{"compound": "Ti diffusion along the Σ3 (112)[1-10] symmetric tilt grain boundary in fcc Rh", "method": "r2SCAN meta-GGA", "remark": "this method missed its lab check", "energy barrier for migration along [1-10] of the pair formed by Ti on a Rh site and a Rh vacancy [eV]": 1.20, "energy barrier for migration along [11-1] of the pair formed by Ti on a Rh site and a Rh vacancy [eV]": 1.22, "migration energy of the Ti interstitial or interstitialcy along [1-10] [eV]": 0.61, "migration energy of the Ti interstitial or interstitialcy along [11-1] [eV]": 1.02}
{"compound": "gaseous 2-C5F8", "system": "name: octafluoro-2-pentyne", "method": "binary-encounter-Bethe (BEB) theory on G0W0 levels//ωB97X-D3(BJ)", "remark": "not checked against measurements", "k_ion (Maxwellian electrons, k_BT = 2 eV) [m³/s]": 5.5e-17, "k_ion (Maxwellian electrons, k_BT = 3 eV) [m³/s]": 7.8e-16, "k_ion (Maxwellian electrons, k_BT = 5 eV) [m³/s]": 8.3e-15, "k_ion (Maxwellian electrons, k_BT = 10 eV) [m³/s]": 6.6e-14}
{"compound": "α-cristobalite SiO2(101) with a single-silanol density of 4.9 nm⁻²", "system": "reaction O-SiH3* + OH → O-SiH2* + H2O (hydrogen abstraction by a radical; following O-H* + SiH3(NiPr2) → O-SiH3* + HNiPr2; the grafted Si is bonded to one O of the surface), periodic cell with a 1.63 nm² cross section", "method": "HSE06-D3(BJ)//r²SCAN+rVV10 with a ωB97M-V cluster correction", "remark": "not checked against measurements", "E_rxn (non-interacting reactants to non-interacting products) [eV]": -1.12, "energy change on going from infinitely separated reactants to surface-bound products, before any desorb [eV]": -1.71, "ΔE for desorption of the volatile product [eV]": 0.59}
{"compound": "EtOH adsorbed on Si(111), with one OH on each top Si atom", "system": "undissociated, 0.87 molecules/nm²", "method": "HSE06-D3//r²SCAN+rVV10", "remark": "not checked against measurements; an idealized termination", "adsorption energy (negative if bound) [eV]": -0.83}
{"compound": "Cu", "space_group": "Fm-3m", "system": "(100) cleavage through a layer of substitutional Ti on Cu sites, 3.92 Ti atoms/nm² (1 per 4 primitive surface cells), charge-neutral supercell, cleaved between atomic layers 1.79 Å apart", "method": "r2SCAN meta-GGA", "remark": "this method missed its lab check", "change in relaxed cleavage energy per titanium atom (energy of segregation from the crystal to the cleaved surface, negative means embrittlement) [eV]": 0.06, "change in relaxed work of separation ΔW_sep/W_sep,0 relative to the pure crystal [%]": 1.1}
{"compound": "4H-SiC", "system": "(Be_Si–Al_Si) defect complex, 4H polytype, charge -1, spin 1, on the hexagonal site of Si and the hexagonal site of Si, about C1 symmetry, nucleus: Si with 4 C at 1.86 to 1.90 Å, 1.86 Å from the atom with the most spin", "method": "DD-PBE0 on HSE06 geometries", "remark": "the ground state is unsure", "∫(ρ↑ − ρ↓) dV over the atom's Voronoi cell [electrons]": 0.007}
{"compound": "the aqueous cleavage of the Sc-N bond of ScF2(H2O)-NHSc(OH)2(H2O) (a cluster model of ScN) by OH⁻", "system": "3 further explicit waters, etchant at 1 mol/L, hydrolysis", "method": "PBE0-D3(BJ)/SMD//B3LYP-D4", "remark": "this method missed its lab check; includes the metal's uptake of water; the metal may hold too few waters; forms with a further bridge, which can be much lower, were left out", "free energy of the pre-reaction complex with respect to the isolated reactants at 25 °C [kJ mol⁻¹]": -83.8, "ΔG_TS (relative to separated reactants, Sc-N breaking, H transfer, T = 25 °C) [kJ mol⁻¹]": -34.4, "relative free energy of the product complex (PC) at 25 °C, with the sum of the isolated reactants set to zero [kJ mol⁻¹]": -139.0}
{"compound": "non-crystalline In–Ga–Zn oxide with [In]:[Ga]:[Zn] = 4:1:1", "system": "O atom (of a hydroxyl; neighbours In at 2.28 Å (which has 6 O), In at 2.41 Å (6 O), In at 2.48 Å (6 O); H at 0.965 Å; 0.97 Å from the defect) at interstitial H (charge +1; as a hydroxyl; nearest metals In at 2.7 Å, Zn at 2.7 Å, Zn at 2.8 Å, In at 2.8 Å and In at 2.9 Å)", "method": "LAK with a full core hole on r²SCAN geometries", "remark": "such values missed their lab check; a learned potential made the glass", "O K-edge XANES onset shift (same atom, with defect minus without) [eV]": 1.64, "O K-edge absorption centroid shift relative to the same atom without the defect [eV]": 1.01}